Calculated properties

Crystal; Symmetry; System; Method; Result
O8 V3 Zn2; #1; 600 K; r2SCAN+U; "lattice thermal conductivity (a) 4.3 W/(m K); lattice thermal conductivity (b) 3.7 W/(m K); lattice thermal conductivity (c) 4.5 W/(m K)"
Ba2 F7 Y1; #14; 300 K; r2SCAN meta-GGA; "lattice thermal conductivity (a) 1.3 W/(m K); lattice thermal conductivity (b) 1.3 W/(m K); lattice thermal conductivity (c) 1.4 W/(m K)"
C2 Ca1 Co1 O6; #148; 600 K; r2SCAN+U; "lattice thermal conductivity 2.9 W/(m K); isotopically pure lattice thermal conductivity 2.9 W/(m K); lattice thermal conductivity in 100 nm grains 2.5 W/(m K); lattice thermal diffusivity 0.90 mm²/s; isochoric heat capacity 3.19 MJ/(m³ K); heat capacity weighted anharmonic linewidth percent of frequency 4.3"
Ga1 Mg2 O6 V1; #146; 600 K; r2SCAN meta-GGA; "lattice thermal conductivity 2.3 W/(m K); isotopically pure lattice thermal conductivity 2.3 W/(m K); lattice thermal conductivity in 100 nm grains 2.1 W/(m K); lattice thermal diffusivity 0.60 mm²/s; isochoric heat capacity 3.80 MJ/(m³ K); heat capacity weighted anharmonic linewidth percent of frequency 6.5"